First-principles data

We ran EAM (force field) on AuNi2 (space group I4/mmm) and found that its stiffness matrix element C44 is 83.41 GPa and its Hill-averaged Poisson ratio is 0.399.
We ran LDA on Mg3Sn (space group Pm-3m) and found that its stiffness matrix element C44 is 27.98 GPa, its Hill-averaged Poisson ratio is 0.262, its longitudinal sound velocity vl (polycrystalline) is 4.968 km s⁻¹, its transverse sound velocity vt of the polycrystalline aggregate is 2.822 km s⁻¹ and its θD from the mean sound velocity is 336.4 K.